Calculated properties

We ran GW (G0W0@HSE06) on monoclinic SnHgCu2TeSe3 (Cm, monoclinic) and found that its computed bandgap energy is 0.37 eV.
When C16H12Mn3N2O16 (P-1) is calculated with r²SCAN+SOC, the magnetocrystalline anisotropy constant is 0.0075 MJ/m³ and the magnetic anisotropy energy (MAE) is 0.0074 meV per magnetic atom.
We ran HSE06+SOC on electrons in Ba3Sr2Si2N6 (C2/c) and found that its Seebeck coefficient α for a doping density of 1e+21/cm³ at 600 K is -40 uV/K.
We ran r²SCAN with HSE06 band edges on Mn incorporated on the Mg sublattice (MnMg) in monoclinic Ga4MgO7 (C2/c, monoclinic) (growth conditions most conducive to defect formation) and found that its charge-state 0 formation energy (EF at the VB maximum) is 0.01 eV.
We ran r²SCAN with HSE06 band edges on interstitial W in La6WO12 (R-3) (in the growth that favours it most) (remark: further charges may be stable) and found that its charge-state +6 formation energy (EF at the VB maximum) is -14.21 eV, its charge-state +5 formation energy (EF at the VB maximum) is -11.77 eV, its charge-state +4 formation energy (EF at the VB maximum) is -9.21 eV, its charge-state +3 formation energy (EF at the VB maximum) is -6.04 eV, its charge-state +2 formation energy (EF at the VB maximum) is -2.73 eV and its charge-state +1 formation energy (EF at the VB maximum) is 0.69 eV.
When orthorhombic Ba4NBr3 (Pmn21, orthorhombic) is calculated with r²SCAN+rVV10, the total magnetic moment per atom is 0.00 μ_B/atom.
We ran r²SCAN+rVV10 shifted to the HSE06 gap on monoclinic ErNa3Sb2Te6 (C2/m, monoclinic) and found that its α_dir(589 nm) is 23 per μm.
We ran r²SCAN with HSE06 band edges on Nb incorporated on the W sublattice (NbW) in orthorhombic MoWO6 (Amm2, orthorhombic) (growth conditions most conducive to defect formation) and found that its charge-state -1 formation energy (EF at the VB maximum) is 2.49 eV.
We ran DFT (r2SCAN) on the 193Ir Mössbauer parameters of tetragonal AuIr2Nb2 (P4/mbm, tetragonal) and found that its Ir quadrupole splitting is 0.25 mm/s, its Vzz(Ir) is 1.58 ×10²¹ V/m² and its ηQ(Ir) is 0.19.
We ran r²SCAN with HSE06's shift on amorphous Ge17In17Ga14Te52 (remark: a learned potential made the glass; this method failed a lab check: Tauc gap, between like materials) and found that its computed optical gap E_opt from Tauc extrapolation is 0.540 eV.
We ran HSE06+SOC on rhombohedral Bi6GeTe10 (R-3m, rhombohedral) and found that its relaxation-time-normalized electrical conductivity of the undoped crystal parallel to the c axis at 300 K is 0.032 ×10¹⁸ per Ω m s and its relaxation-time-normalized electrical conductivity of the undoped crystal parallel to the c axis at 600 K is 0.28 ×10¹⁸ per Ω m s.
We ran DFT (r2SCAN) on tetragonal In2AuPd2Mg5 (P4/mbm, tetragonal) and found that its Au quadrupolar coupling magnitude is 57.5 MHz and its highest pure quadrupole resonance frequency of gold is 28.7 MHz.
We ran DFT (r2SCAN) on cubic Ca8N5 (F-43m, cubic) and found that its nearest-neighbour bond length d(Ca–N) is 2.37 angstrom.
When trigonal Bi2Pb2Se5 (P-3m1, trigonal) is calculated with r²SCAN+SOC (remark: The undoped crystal's own electrons and holes change the coefficient by 10 μV/K or more up to 10¹⁸ per cm³ at 300 K, up to 10¹⁹ at 600 K and up to 10²⁰ at 900 K, and the second set's often at heavier doping and lower temperature too. Those values hang on the gap, and on giving electrons and holes the same relaxation time. r2SCAN usually makes a gap too narrow. HSE06 gives these bands a gap of 0.30 eV), the thermopower S (undoped, a direction, 600 K) is -17 uV/K, the thermopower S (undoped, a direction, 900 K) is 9 uV/K and the intrinsic Scc(300 K) is 6 uV/K.
As measured, EuBr2 (phase not stated) has a Curie-Weiss temperature of 0 K (90 to 292 K). We ran r²SCAN+U on tetragonal EuBr2 (P4/n, tetragonal) and found that its Curie–Weiss θ is 2.0 K.
We ran r²SCAN+SOC on VCr2Pd9 (P4/mmm) and found that its magnetocrystalline anisotropy constant is 0.57 MJ/m³ and its magnetic anisotropy energy (MAE) is 0.21 meV per magnetic atom.
We ran DFT (r2SCAN) on the 193Ir Mössbauer parameters of tetragonal Ga4IrRh3Sr2 (P-4m2, tetragonal) and found that its Ir quadrupole splitting is 3.92 mm/s, its Vzz(Ir) is 25.4 ×10²¹ V/m² and its ηQ(Ir) is 0.00.
When tetragonal AlCaBa (I4mm, tetragonal) is calculated with DFT (r2SCAN), the Vzz(Ba) is -5.70 ×10²¹ V/m², the ηQ(Ba) is 0.10, the Ba quadrupolar coupling magnitude is 32.5 MHz, the highest pure quadrupole resonance frequency of barium is 16.3 MHz and the ηQ(Ca) is 0.05.
We ran DFT (r2SCAN) on Eu(CH3ON)2(HCO2)3 (C2) and found that its square root of the a-axis mean-square displacement of Eu at 298 K is 0.086 angstrom, its b-axis RMS displacement of Eu at 298 K is 0.106 angstrom, its r.m.s. amplitude of thermal vibration of Eu along the c-axis at T = 298 K is 0.101 angstrom, its square root of the a-axis mean-square displacement of C at 298 K is 0.160 angstrom, its b-axis RMS displacement of C at 298 K is 0.159 angstrom and its r.m.s. amplitude of thermal vibration of C along the c-axis at T = 298 K is 0.146 angstrom.
When orthorhombic IrSBr (Pmmn, orthorhombic) is calculated with r²SCAN+rVV10 shifted to the HSE06 gap, the threshold energy for direct absorption of 10 per micrometer is 1.69 eV and the α_dir(589 nm) is 32 per μm.
We ran DFT (r2SCAN) on tetragonal SnRhRuHf (I-4m2, tetragonal) and found that its occupation n_5s per Sn atom is 1.2, its occupied Sn 5s band center relative to the Fermi level is -8.98 eV, its occupation n_5p per Sn atom is 2.7 and its occupied Sn 5p band center relative to the Fermi level is -4.35 eV.
We ran DFT (r2SCAN) on GaN (000-1) covered by CuS and found that its interfacial energy per unit area (γ_int) is 0.64 J m⁻².
When ScFe4Si2 (Pnnm) is calculated with r²SCAN+SOC, the orbital moment μL of Si for spins parallel to the a axis is -0.001 μB and the orbital moment μL of Si for b-axis magnetisation is -0.003 μB.
When the 193Ir Mössbauer parameters of hexagonal Ga2Ir3Ba (P6/mmm, hexagonal) is calculated with DFT (r2SCAN), the Ir quadrupole splitting is -2.34 mm/s, the Vzz(Ir) is -15.2 ×10²¹ V/m² and the ηQ(Ir) is 0.10.
We ran r²SCAN+U on MgNi2O4 (C2/m) and found that its E above hull is 40 meV atom⁻¹.
When tetragonal Nb2CuSrO6F (I-4m2, tetragonal) is calculated with HSE06+SOC, the intrinsic charge-carrier density (ni, 600 K) is 1.8e+15 per cm³.
We ran DFT (r2SCAN) on the 197Au Mössbauer spectrum of Y3Au2Ga3 (Cmcm) and found that its Au quadrupole splitting is 2.28 mm/s, its Vzz(Au) is 21.4 ×10²¹ V/m² and its ηQ(Au) is 0.09.
We ran DFT (r2SCAN) on the a-Nb0.6Zr0.4O2.3/4H-SiC heterojunction (remark: a learned potential made the glass) and found that its gate dielectric density is 4.204 g cm⁻³ and its electronic contribution to the insulator's dielectric constant is 4.158.
We ran r²SCAN+SOC on monoclinic Mn2Y2C3 (C2/m, monoclinic) and found that its magnetocrystalline anisotropy constant is 0.18 MJ/m³.
We ran DFT (r2SCAN) on the 197Au Mössbauer parameters of hexagonal AuCuCa (P-6m2, hexagonal) and found that its Au quadrupole splitting is 2.48 mm/s, its Vzz(Au) is 23.4 ×10²¹ V/m² and its ηQ(Au) is 0.00.
When tetragonal SnMg2SiAs4 (I-4, tetragonal) is calculated with r²SCAN+rVV10 and r²SCAN, the hole effective mass including the polaron correction is 0.59 m_e.
We ran DFT (r2SCAN) on tetragonal HgFeS4C4N4 (I-4, tetragonal) and found that its 1D u_rms(Hg) at 0 K is 0.049 angstrom, its 1D u_rms(Fe) at 0 K is 0.058 angstrom, its 1D u_rms(C) at 0 K is 0.074 angstrom, its 1D u_rms(N) at 0 K is 0.084 angstrom and its 1D u_rms(S) at 0 K is 0.070 angstrom.